Calculated properties

As measured, Li2CdGeSe4 (orthorhombic) has a band gap of 2.5 eV. tetragonal Li2CdGeSe4 (space group I-42m) was studied in DFT-HSE06, where its calculated band gap equals 2.12 eV.
hexagonal CaNi (space group P6_3/mmc) was studied in HSE03, where its calculated band gap equals 0.00 eV.